DFT results

| crystal | space group | method | mean atomic volume [Å³ per atom] |
|---|---|---|---|
| Cu2MnAsO6 | P1 | r²SCAN+U | 10.1 |
| Zr3RhAu2Zn3 | P-62m | DFT-r2SCAN | 17.5 |
| Na3Sc2RuO6 | C2/m | DFT-r2SCAN | 11.3 |
| Sb16Te3 | R-3m | r²SCAN+rVV10 | 31.1 |
| Ac6US12 | R-3 | r²SCAN+rVV10 | 29.7 |
| Sr2Ir2Ga2B | C2/m | DFT-r2SCAN | 21.0 |
| TiMnRhSn | F-43m | DFT-r2SCAN | 15.8 |
| TmAl | Pbcm | DFT-r2SCAN | 22.4 |
| C16H10O4 | P-1 | r²SCAN+rVV10 | 8.9 |
| Y4SbTe7 | P-4m2 | r²SCAN+rVV10 | 28.7 |
| CoScTe | F-43m | DFT-r2SCAN | 18.2 |
| CuAgSn | F-43m | DFT-r2SCAN | 19.1 |